First-principles data

Crystal	Symmetry	Case	Method	Remark	Result
magnesium germanium arsenide	Pna21	-	r²SCAN	doubtful	low-frequency dielectric constant 11.7
Mg2NiCu intermetallic	Fm-3m	-	PET-OMAD-S (machine-learned potential)	-	aggregate compressional wave velocity VP 5.079 km s⁻¹; shear sound speed (polycrystalline) 2.602 km s⁻¹; Debye temperature from elastic wave velocities 357.3 K
Pd3In	Pm-3m	-1% uniaxial strain along [001]	r²SCAN	without LO-TO splitting	highest Γ-point phonon frequency 198 1/cm
LiAgIn2Se3Te	P1	-	vdW-DF-cx	-	mean atomic volume 28.9 A^3/atom
HfCrPt4 intermetallic	Pmmm	-	PET-OMat-S (machine-learned potential)	not the ground state	mean atomic volume 16.0 A^3/atom
PbSnSeS	Pmm2	-	LDA	-	minimum optical phonon frequency ω_min at the Γ point (imaginary modes negative) -79.80 1/cm
AsTeF	P63mc	-	r²SCAN	-	mean atomic volume 22.3 A^3/atom
yttrium vanadium copper telluride YVCu2Te4	P2/m	-	GGA-PBEsol	-	minimum optical phonon frequency ω_min at the Γ point (imaginary modes negative) 23.17 1/cm
TiGe2O6	P-31m	-	r²SCAN	-	crystallographic density Dx 5.571 g/cm3; average distance from each atom to its closest neighbor 1.898 Å; cell parameter a 4.803 Å; lattice constant c 4.313 Å; ⟨dNN⟩ (Ge site, 6-fold coordination) 1.887 Å
Nb5Cr intermetallic	Cmmm	biaxial ε∥ = -1.2%, (010) plane	r²SCAN	without LO-TO splitting	highest Γ-point phonon frequency 246 1/cm
InGdPtGe2	I-4m2	-	HSE06	-	magnetic moment 1.45 μB/atom
V3C2N	Immm	-	GGA-PBEsol	-	bulk modulus 331 GPa
Al4B2As3Sb3	P3m1	-	r²SCAN	-	minimum optical phonon frequency ω_min at the Γ point (imaginary modes negative) 36.51 1/cm
Hf2V3Pt intermetallic	R-3m	-	r²SCAN+D3(BJ)	-	electronic density of states near the Fermi level (within about 0.2 eV) 0.763 states/eV per atom
WNi3 intermetallic	I4/mmm	-	r²SCAN	doubtful	Drude plasma energy ħω_p along the c axis 2.581 eV
AuSn2Sb	R-3m	-	PET-OMAD-S (machine-learned potential)	-	minimum optical phonon frequency ω_min at the Γ point (imaginary modes negative) 70.67 1/cm
calcium lanthanum indium nitride CaLa2InN	P4/mmm	fixed SrLa2InN cell	GGA-PBEsol	-	ρ(300 K) 90.8 uOhm cm
LuRhAu2	P4/mmm	-	HSE06	without LO-TO splitting	highest Γ-point phonon frequency 159 1/cm
strontium silver silicide SrAgSi3	I4mm	ε_biax = +2.4% in the (110) plane, all other strains zero	HSE06	-	minimum optical phonon frequency ω_min at the Γ point (imaginary modes negative) 90.70 1/cm
Ta3NbGa4 intermetallic	Cm	-	r²SCAN	-	mean nearest-neighbour (NN) distance of niobium for a coordination number of 11 2.891 Å; mean nearest-neighbour (NN) distance of tantalum for a coordination number of 11 2.890 Å
rubidium strontium cadmium arsenide Rb2SrCdAs2	P-4m2	-	GGA-PBEsol	doubtful	low-frequency dielectric constant 16.1
Zn2SSe	P3m1	at a pressure of 1 GPa	DD-r²SCANH	-	calculated smallest direct gap 3.111 eV
MgAg2SnS4	I-4	-	GGA-PBEsol	doubtful	low-frequency dielectric constant 9.9
potassium magnesium antimonide KMg4Sb3	R-3m	biaxial ε∥ = +2%, (0001) plane	HSE06	-	minimum optical phonon frequency ω_min at the Γ point (imaginary modes negative) 48.35 1/cm